{"formula": "Cd₃PbSn₂S₆", "sg": "Pm", "xc": "HSE06 hybrid DFT", "theoretical band gap [eV]": 0.88}
{"formula": "Na₂SrBr₄", "sg": "C2/m", "xc": "r2SCAN meta-GGA", "static dielectric constant": 5.8}
{"formula": "gallium nitride", "xc": "GAM", "theoretical band gap [eV]": 1.74, "measured": "band gap = 3.36 eV (300 K, direct)"}
{"formula": "zinc diphosphide", "sg": "P6₃/mmc", "case": "on the lattice of HgP2", "xc": "r2SCAN meta-GGA", "remark": "doubtful: it relaxed to a cell whose proportions differ from the given one's by over 8%", "theoretical band gap [eV]": 0.00, "measured": "unstrained ZnP2 (β, monoclinic): band gap = 1.6 eV (single crystal, exciton series limit, exciton absorption series)"}
{"formula": "NaFeO₆Br", "sg": "P312", "xc": "HSE06 hybrid DFT", "remark": "without LO-TO splitting", "highest zone-center phonon [cm⁻¹]": 757}
{"formula": "TaSnS₃Te", "sg": "P3m1", "xc": "HSE06+D3(BJ)", "lowest optical phonon at the zone centre (negative if imaginary) [cm⁻¹]": 16.86}
{"formula": "Ir₂CuAgAl₄", "sg": "C222", "xc": "PET-OMat-S (machine-learned potential)", "formation energy [eV per atom]": -0.59}
{"formula": "CaIn₂Ge₂", "sg": "P3̄m1", "xc": "r2SCAN meta-GGA", "remark": "doubtful", "resistivity from phonons at 300 K (in the basal plane) [μΩ cm]": 50.29, "resistivity from phonons at 300 K (along c) [μΩ cm]": 110.3, "electron-phonon coupling constant λ": 0.178, "electrons' mean free path at 300 K [nm]": 18.93}
{"formula": "Ti6N", "sg": "Cmmm", "xc": "MACE-MPA-0 (machine-learned potential)", "volume [Å³ per atom]": 15.1}
{"formula": "FeNi2Te4", "sg": "C2/m", "case": "at 10 GPa", "xc": "DFT (PBEsol)", "remark": "doubtful: the average over energy may be far from the value at the Fermi level itself, and can even change the other way", "density of states within about 0.2 eV of the Fermi level [states/eV per atom]": 0.746}
{"formula": "Hf₃ZrTi₂Au₃Cu₃", "sg": "Cmm2", "case": "+1.2% uniaxial strain along [001]", "xc": "MGGAC", "theoretical band gap [eV]": 0.00}
{"formula": "RbMgH₂F", "sg": "P4/mmm", "case": "+0.75% uniaxial strain along [110]", "xc": "DFT-LDA", "volume [Å³ per atom]": 12.8}
{"formula": "MnGaGe", "sg": "P4/nmm", "xc": "HSE12s", "remark": "doubtful", "volume [Å³ per atom]": 18.4}
{"formula": "VMn₃", "sg": "Pm3̄m", "xc": "r2SCAN meta-GGA", "formation energy [eV per atom]": 0.42}
{"formula": "CsMgAs", "sg": "C2/m", "xc": "r2SCAN meta-GGA", "formation energy [eV per atom]": -0.81}
{"formula": "NaAlSnTe₃Se", "sg": "P1", "xc": "DFT (PBEsol)", "bulk modulus [GPa]": 15}